Simulation summary

At the r2SCAN+rVV10 level, ZrCp2Me2 adsorbed on α-cristobalite SiO2(101) with 4.9 single silanols per nm² (coverage 0.61 per nm², intact) shows a surface deformation energy of 0.13 eV, a deformation energy of the adsorbate of 0.01 eV, an interaction energy of the deformed adsorbate and surface of -1.01 eV and a nonlocal vdW term of the adsorption energy of -0.47 eV.
According to r2SCAN+rVV10, BuNH2 adsorbed on bare TiN(100) (adsorbed as the whole molecule, 0.86 per square nanometre) has a surface deformation energy of 0.08 eV, a deformation energy of the adsorbate of 0.05 eV, an interaction energy of the deformed adsorbate and surface of -1.47 eV and a nonlocal vdW term of the adsorption energy of -0.47 eV.
At the r2SCAN+rVV10 level, C₂H₂/α-Al₂O₃(0001) (clean surface) (adsorbed as the whole molecule, 0.73 per square nanometre) shows a surface deformation energy of 1.73 eV, a deformation energy of the adsorbate of 2.19 eV, an interaction energy of the deformed adsorbate and surface of -5.00 eV, a nonlocal vdW term of the adsorption energy of -0.19 eV, a change in zero-point energy upon adsorption of 0.15 eV and a highest adsorbate harmonic frequency of 3231 cm-1.
At the r2SCAN+rVV10 level, pyridine adsorbed on bare monoclinic HfO2(001) (adsorbed as the whole molecule, 0.95 per square nanometre) (remark: the surface is metastable, as it has a lower form; a bond of the surface opens) shows a surface deformation energy of 0.37 eV, a deformation energy of the adsorbate of 0.03 eV, an interaction energy of the deformed adsorbate and surface of -2.57 eV and a nonlocal vdW term of the adsorption energy of -0.39 eV.
According to r2SCAN+rVV10, CH3 adsorbed on Si(100)-(2×1), with one Cl on each dimer atom (coverage 0.85 per nm², intact) (remark: a bond of the surface opens) has a surface deformation energy of 2.61 eV, a deformation energy of the adsorbate of 0.34 eV, an interaction energy of the deformed adsorbate and surface of -3.72 eV, a nonlocal vdW term of the adsorption energy of -0.20 eV, a change in zero-point energy upon adsorption of 0.19 eV and a highest adsorbate harmonic frequency of 3124 cm-1.
At the r2SCAN+rVV10 level, SiH₂Cl₂ on hydroxylated bixbyite In₂O₃(111) with 3.4 bridging OH per nm² (adsorbed as the whole molecule, 0.56 per square nanometre) (remark: a bond of the surface opens) shows a surface deformation energy of 1.72 eV, a deformation energy of the adsorbate of 3.46 eV, an interaction energy of the deformed adsorbate and surface of -6.89 eV, a nonlocal vdW term of the adsorption energy of -0.34 eV, a change in zero-point energy upon adsorption of 0.04 eV and a highest adsorbate harmonic frequency of 2296 cm-1.
At the r2SCAN+rVV10 level, Hf(NEt2)4 adsorbed on bare Mo(110) (adsorbed as the whole molecule, 0.65 per square nanometre) shows a surface deformation energy of 0.40 eV, a deformation energy of the adsorbate of 2.35 eV, an interaction energy of the deformed adsorbate and surface of -5.84 eV and a nonlocal vdW term of the adsorption energy of -1.86 eV.
At the r2SCAN+rVV10 level, trisilylamine adsorbed on Ge(100)-(2×1), with one H on each dimer atom (adsorbed as the whole molecule, 0.78 per square nanometre) shows a surface deformation energy of 0.00 eV, a deformation energy of the adsorbate of 0.03 eV, an interaction energy of the deformed adsorbate and surface of -0.47 eV and a nonlocal vdW term of the adsorption energy of -0.32 eV.
At the r2SCAN+rVV10 level, F2 adsorbed on β-Si3N4(0001) with 6.0 F and 6.0 NH per nm² (coverage 0.67 per nm², intact) (remark: at best metastable, as a reacted form is lower in r2SCAN+rVV10) shows a surface deformation energy of 0.00 eV, a deformation energy of the adsorbate of 0.00 eV, an interaction energy of the deformed adsorbate and surface of -0.21 eV, a nonlocal vdW term of the adsorption energy of -0.10 eV, a change in zero-point energy upon adsorption of 0.02 eV and a highest adsorbate harmonic frequency of 994 cm-1.
According to r2SCAN+rVV10, HfCp(NMe2)3 adsorbed on bare Rh(111) (adsorbed as the whole molecule, 1.01 per square nanometre) has a surface deformation energy of 0.77 eV, a deformation energy of the adsorbate of 1.84 eV, an interaction energy of the deformed adsorbate and surface of -6.07 eV and a nonlocal vdW term of the adsorption energy of -1.56 eV.
At the r2SCAN+rVV10 level, Si(nPr)Cl3 adsorbed on bare W(110) (adsorbed as the whole molecule, 0.88 per square nanometre) (remark: at best metastable, as a reacted form is lower in r2SCAN+rVV10) shows a surface deformation energy of 0.08 eV, a deformation energy of the adsorbate of 0.06 eV, an interaction energy of the deformed adsorbate and surface of -1.12 eV and a nonlocal vdW term of the adsorption energy of -0.66 eV.
At the r2SCAN+rVV10 level, MeOH adsorbed on a free monolayer of h-BN (adsorbed as the whole molecule, 0.74 per square nanometre) shows a surface deformation energy of 0.00 eV, a deformation energy of the adsorbate of 0.00 eV, an interaction energy of the deformed adsorbate and surface of -0.22 eV, a nonlocal vdW term of the adsorption energy of -0.11 eV, a change in zero-point energy upon adsorption of 0.02 eV and a highest adsorbate harmonic frequency of 3775 cm-1.
According to r2SCAN+rVV10, NH3 adsorbed on bare β-Mo2N(001) (coverage 0.69 per nm², intact) (remark: the surface is metastable, as it has a lower form) has a surface deformation energy of 0.10 eV, a deformation energy of the adsorbate of 0.00 eV, an interaction energy of the deformed adsorbate and surface of -1.40 eV, a nonlocal vdW term of the adsorption energy of -0.18 eV, a change in zero-point energy upon adsorption of 0.11 eV and a highest adsorbate harmonic frequency of 3555 cm-1.
At the r2SCAN+rVV10 level, the TiBr₄/NiSi(010) adsorption system, bare substrate, Pnma axes with b < a and b < c (adsorbed as the whole molecule, 0.89 per square nanometre) (remark: the thin slab distorts; the surface is metastable, as it has a lower form; at best metastable, as a reacted form is lower in r2SCAN+rVV10) shows a surface deformation energy of 0.25 eV, a deformation energy of the adsorbate of 2.75 eV, an interaction energy of the deformed adsorbate and surface of -5.45 eV, a nonlocal vdW term of the adsorption energy of -0.68 eV, a change in zero-point energy upon adsorption of 0.00 eV and a highest adsorbate harmonic frequency of 355 cm-1.
According to r2SCAN+rVV10, HfCp2Cl2 adsorbed on Co(0001), with a full layer of H in fcc hollows (coverage 1.19 per nm², intact) has a surface deformation energy of 0.00 eV, a deformation energy of the adsorbate of 0.02 eV, an interaction energy of the deformed adsorbate and surface of -0.69 eV and a nonlocal vdW term of the adsorption energy of -0.60 eV.
According to r2SCAN+rVV10, V(NEtMe)4 adsorbed on bare Cu(111) (adsorbed as the whole molecule, 0.67 per square nanometre) has a surface deformation energy of 0.00 eV, a deformation energy of the adsorbate of 0.07 eV, an interaction energy of the deformed adsorbate and surface of -1.35 eV and a nonlocal vdW term of the adsorption energy of -0.81 eV.
According to r2SCAN+rVV10, MeOH adsorbed on Si0.5Ge0.5(100)-(2×1), with one H on each dimer atom (adsorbed as the whole molecule, 0.82 per square nanometre) (remark: one random arrangement of the alloy) has a surface deformation energy of 0.01 eV, a deformation energy of the adsorbate of 0.00 eV, an interaction energy of the deformed adsorbate and surface of -0.32 eV, a nonlocal vdW term of the adsorption energy of -0.16 eV, a change in zero-point energy upon adsorption of 0.02 eV and a highest adsorbate harmonic frequency of 3737 cm-1.
At the r2SCAN+rVV10 level, aniline adsorbed on bare C54-TiSi2(001) (adsorbed as the whole molecule, 0.64 per square nanometre) (remark: the thin slab distorts; the surface is metastable, as it has a lower form; a bond of the surface opens) shows a surface deformation energy of 0.19 eV, a deformation energy of the adsorbate of 0.05 eV, an interaction energy of the deformed adsorbate and surface of -1.99 eV and a nonlocal vdW term of the adsorption energy of -0.48 eV.
At the r2SCAN+rVV10 level, atomic oxygen on the bare TiC(100) surface (surface coverage 0.82 /nm²) shows a surface deformation energy of 0.34 eV, an interaction energy of the deformed adsorbate and surface of -5.68 eV, a nonlocal vdW term of the adsorption energy of -0.09 eV, a change in zero-point energy upon adsorption of 0.09 eV and a highest adsorbate harmonic frequency of 1077 cm-1.
At the r2SCAN+rVV10 level, HfCp(NMe2)3 adsorbed on bare RuO2(110) (coverage 0.85 per nm², intact) (remark: the slab's magnetism is unchecked; the slab's magnetism is probably much exaggerated; at best metastable, as a reacted form is lower in r2SCAN+rVV10) shows a surface deformation energy of 0.96 eV, a deformation energy of the adsorbate of 4.23 eV, an interaction energy of the deformed adsorbate and surface of -7.78 eV and a nonlocal vdW term of the adsorption energy of -1.31 eV.
At the r2SCAN+rVV10 level, SF₄/Ru(0001), clean surface (adsorbed as the whole molecule, 0.99 per square nanometre) (remark: at best metastable, as a reacted form is lower in r2SCAN+rVV10) shows a surface deformation energy of 0.07 eV, a deformation energy of the adsorbate of 1.05 eV, an interaction energy of the deformed adsorbate and surface of -2.80 eV, a nonlocal vdW term of the adsorption energy of -0.42 eV, a change in zero-point energy upon adsorption of -0.03 eV and a highest adsorbate harmonic frequency of 675 cm-1.
At the r2SCAN+rVV10 level, HfCp(NMe2)3 adsorbed on bare Pt(111) (adsorbed as the whole molecule, 0.94 per square nanometre) shows a surface deformation energy of 1.06 eV, a deformation energy of the adsorbate of 1.93 eV, an interaction energy of the deformed adsorbate and surface of -6.28 eV and a nonlocal vdW term of the adsorption energy of -1.50 eV.
According to r2SCAN+rVV10, MoOCl₄ adsorbed on the clean RuAl(110) surface (adsorbed as the whole molecule, 1.00 per square nanometre) (remark: at best metastable, as a reacted form is lower in r2SCAN+rVV10) has a surface deformation energy of 0.81 eV, a deformation energy of the adsorbate of 3.72 eV, an interaction energy of the deformed adsorbate and surface of -8.80 eV, a nonlocal vdW term of the adsorption energy of -0.75 eV, a change in zero-point energy upon adsorption of 0.00 eV and a highest adsorbate harmonic frequency of 558 cm-1.
At the r2SCAN+rVV10 level, TiCl₄ on an initially clean, non-crystalline InGaZnO₄ surface (adsorbed as the whole molecule, 0.86 per square nanometre) (remark: one small patch, and a learned potential made the glass) shows a surface deformation energy of 1.53 eV, a deformation energy of the adsorbate of 3.10 eV, an interaction energy of the deformed adsorbate and surface of -7.81 eV, a nonlocal vdW term of the adsorption energy of -0.57 eV, a change in zero-point energy upon adsorption of 0.03 eV and a highest adsorbate harmonic frequency of 456 cm-1.
At the r2SCAN+rVV10 level, RuO4 adsorbed on bare rutile TiO2(110) (coverage 0.87 per nm², intact) shows a surface deformation energy of 0.08 eV, a deformation energy of the adsorbate of 0.02 eV, an interaction energy of the deformed adsorbate and surface of -1.15 eV, a nonlocal vdW term of the adsorption energy of -0.37 eV, a change in zero-point energy upon adsorption of 0.02 eV and a highest adsorbate harmonic frequency of 998 cm-1.
At the r2SCAN+rVV10 level, acetic acid adsorbed on AlN(0001), with NH2 on three in four of the top Al atoms and NH3 on the rest (adsorbed as the whole molecule, 1.00 per square nanometre) (remark: the slab has an unscreened polarization field; at best metastable, as a reacted form is lower in r2SCAN+rVV10) shows a surface deformation energy of 0.14 eV, a deformation energy of the adsorbate of 0.11 eV, an interaction energy of the deformed adsorbate and surface of -0.88 eV and a nonlocal vdW term of the adsorption energy of -0.18 eV.